Within PET-OMAD-S (machine-learned potential), Ba2HfNbO6 (space group #225) (under biaxial strain of +1% in the (111) plane) is found to have an energy relative to the unstrained cell of 2.537 meV/atom and a mean in-plane stress, positive in tension of 2.894 GPa.
Within PET-OMAD-S (machine-learned potential), Sc4BiS3 (space group I4/mmm) (+2% uniaxial strain along [110]) is found to have an energy relative to the unstrained cell of 2.337 meV/atom and a uniaxial stress, positive in tension of 1.895 GPa.
Within BEEF-vdW, scrutinyite (PbO2) (under uniaxial strain of -1.6% in the [100] direction) is found to have an energy relative to the unstrained cell of 0.847 meV/atom and a uniaxial stress, positive in tension of -1.154 GPa.
Within PET-OMat-S (machine-learned potential), Ga6AlPSb6 (space group #44) ((001) in-plane biaxial strain of -3%, no out-of-plane cell relaxation) is found to have an energy relative to the unstrained cell of 19.14 meV/atom and a mean in-plane stress, positive in tension of -3.839 GPa.
Within MACE-MPA-0 (machine-learned potential), Sr3Ge2O7 (space group #139) (under uniaxial strain of -1.5% in the [110] direction) is found to have an energy relative to the unstrained cell of 2.164 meV/atom and a uniaxial stress, positive in tension of -3.718 GPa.
ZrTe (space group P-6m2) (+1.5% uniaxial strain along [1-100]) was studied in PET-MAD-S 1.6 (machine-learned potential), where its energy relative to the unstrained cell equals 1.824 meV/atom and its uniaxial stress, positive in tension equals 1.520 GPa.
ordered Zr0.5Ti3.5AuAg (space group #107) (under biaxial strain of +1.5% in the (001) plane) was studied in EAM (force field) (remark: doubtful: it relaxed to a cell whose proportions differ from the given one's by over 8%), where its energy relative to the unstrained cell equals 1.516 meV/atom and its mean in-plane stress, positive in tension equals 0.818 GPa.
Within MACE-MPA-0 (machine-learned potential), Fe2PtNi9 (space group #65) (under uniaxial strain of -1.5% in the [001] direction) is found to have an energy relative to the unstrained cell of 1.186 meV/atom and a uniaxial stress, positive in tension of -2.168 GPa.
Within DFT (r2SCAN), CaOF (space group #12) ((001) in-plane biaxial strain of +3.6%, no out-of-plane cell relaxation) (remark: doubtful: two programs disagree under PBEsol) is found to have an energy relative to the unstrained cell of 20.76 meV/atom.
Within DFT (PBEsol), BaYAgSe3 (space group #63) (under biaxial strain of +2% in the (001) plane) is found to have an energy relative to the unstrained cell of 6.113 meV/atom and a mean in-plane stress, positive in tension of 1.942 GPa.
Within PET-MAD-S 1.6 (machine-learned potential), MgCu2SiSSe3 (space group #8) (under biaxial strain of +1.6% in the (001) plane) is found to have an energy relative to the unstrained cell of 2.330 meV/atom and a mean in-plane stress, positive in tension of 1.089 GPa.
Within MACE-MPA-0 (machine-learned potential), Lu2ScAlO6 (space group #12) (under uniaxial strain of -1.5% in the [010] direction) is found to have an energy relative to the unstrained cell of 1.928 meV/atom and a uniaxial stress, positive in tension of -3.655 GPa.
Within SevenNet-0 (machine-learned potential), YCu2O4 (space group I41/a) (+3% biaxial strain in the (001) plane) is found to have an energy relative to the unstrained cell of 14.25 meV/atom and a mean in-plane stress, positive in tension of 6.518 GPa.
Gd2Mn2O7 (space group #12) (uniaxial ε_[100] = -3.6%, ε⊥ = 0) was studied in PET-OMat-S (machine-learned potential), where its energy relative to the unstrained cell equals 12.42 meV/atom and its uniaxial stress, positive in tension equals -7.434 GPa.
LiF2H (space group #166) ((11-20) in-plane biaxial strain of +4.5%, no out-of-plane cell relaxation) was studied in PET-OMAD-S (machine-learned potential), where its energy relative to the unstrained cell equals 15.51 meV/atom and its mean in-plane stress, positive in tension equals 5.879 GPa.
Within DFT (r2SCAN), beta-MoSi2 (space group P6222) (+3% uniaxial strain along [0001]) is found to have an energy relative to the unstrained cell of 12.93 meV/atom and a uniaxial stress, positive in tension of 10.17 GPa.